Simulation summary

1. Sc2SeTe2, neutral missing Te atom (6-fold site) in a sheet, 35-atom cell: DFT (PBEsol) (remark: doubtful) EA 4.71 eV
2. orthorhombic Ga2AlAs3(100) surface (space group No. 44), 8.0 Å film: HSE06@PBE EA 3.73 eV
3. CuPt-ordered In2AsSb(11-20) surface, 4.5 Å film: DFT (PBEsol) EA 3.70 eV
4. Cu2S, (001)-oriented film, about 8 Å thick, with Li for the outermost Cu: r2SCAN meta-GGA EA 2.39 eV
5. orthorhombic AgBiS(010) surface (space group No. 62), 6.6 Å film: DFT (PBE) EA 4.30 eV
6. trigonal Si2CGe(11-20) surface (space group No. 156), 8.6 Å film: DFT (PBEsol) EA 4.50 eV
7. InSe, 2D form: r2SCAN meta-GGA EA 3.70 eV
8. rhombohedral ScAlN2(11-20) surface (space group No. 166), 9.1 Å film: DFT (PBEsol) EA 2.95 eV